{"compound": "LiPr2(CN2)2F3", "space_group": "C2/c", "method": "r2SCAN meta-GGA", "elastic constant (C44) [GPa]": 50.9, "elastic constant (C55) [GPa]": 55.3, "elastic constant (C66) [GPa]": 30.7, "elastic constant (C15) [GPa]": 35.5, "elastic constant (C25) [GPa]": 20.9, "elastic constant (C35) [GPa]": 10.4}
{"compound": "Sr2YNpS6", "space_group": "P21/c", "method": "r²SCAN+rVV10", "computed least direct gap [eV]": 0.79, "computed band gap with spin-orbit coupling [eV]": 0.76}
{"compound": "Sr2CaRuO6", "space_group": "P21/c", "method": "r2SCAN meta-GGA", "mean Bader basin volume (Sr) [Å³]": 16.5, "mean Bader basin volume (Ca) [Å³]": 10.9, "mean Bader basin volume (Ru) [Å³]": 9.2, "mean Bader basin volume (O) [Å³]": 13.9}
{"compound": "Ca8PtAu2", "space_group": "C2/m", "method": "r2SCAN meta-GGA", "unscreened plasma energy of free electrons [eV]": 2.47, "least unscreened plasma energy over polarisations [eV]": 2.19, "lowest plasmon [eV]": 3.83, "width of clear window above plasmon [eV]": 0.00, "plasmonic quality −ε1/ε2 at 633 nm": 0.99, "sunlight absorbed by an opaque piece [%]": 34}
{"compound": "Ta3SbS8", "space_group": "P6_3mc, No. 186", "method": "r2SCAN meta-GGA", "colour CIELAB (L*)": 64, "colour CIELAB (a*)": 6, "colour CIELAB (b*)": -3, "colour CIELAB (C*)": 6}
{"compound": "GaCuMg", "space_group": "P-62m, No. 189", "method": "r2SCAN meta-GGA", "nearest neighbours (Cu–Ga) [Å]": 2.58, "nearest neighbours (Mg–Cu) [Å]": 2.72}
{"compound": "Sc5Ge2As", "space_group": "I4/mcm", "method": "r2SCAN meta-GGA", "nearest neighbours (Sc–Ge) [Å]": 2.72, "nearest neighbours (Sc–As) [Å]": 2.98}
{"compound": "RhBa3O6", "space_group": "C2/m, No. 12", "method": "r2SCAN meta-GGA", "electrons per atom (filled shells, Ba 5p)": 5.8, "band centre from the valence band top (filled shells, Ba 5p) [eV]": -10.97, "electrons per atom (filled shells, Rh 4d)": 6.4, "band centre from the valence band top (filled shells, Rh 4d) [eV]": -4.71, "electrons per atom (filled shells, O 2p)": 5.1, "band centre from the valence band top (filled shells, O 2p) [eV]": -1.85}
{"compound": "Rh7Ca4Sb6", "space_group": "Im-3m, No. 229", "method": "r2SCAN meta-GGA", "absorption of a small sphere in water (400 to 700 nm) [μm²/μm³]": 20, "absorption of a small sphere in water (700 to 1350 nm) [μm²/μm³]": 5.0}
{"compound": "SnKH3", "space_group": "P2_1/m, No. 11", "method": "r²SCAN shifted to the HSE06 gap", "computed onset above band gap [eV]": 0.05, "onset of direct absorption at 10 per μm [eV]": 3.00, "direct absorption at 589 nm [per μm]": 0.00, "efficiency of an ideal solar cell 0.5 μm thick by direct absorption [%]": 9.1}
{"compound": "Zn2Ba3Si2", "space_group": "C2/m, No. 12", "method": "r2SCAN meta-GGA", "interband ε2 (0.5 eV)": 36, "interband ε2 (0.75 eV)": 21, "interband ε2 (1 eV)": 14, "interband ε2 (1.25 eV)": 12, "interband ε2 (1.5 eV)": 13, "interband ε2 (2 eV)": 13}
{"compound": "NiPt9In2", "space_group": "P4/mmm", "method": "r2SCAN meta-GGA", "sizes of spin moments (with spin-orbit coupling, Ni) [μB]": 1.16}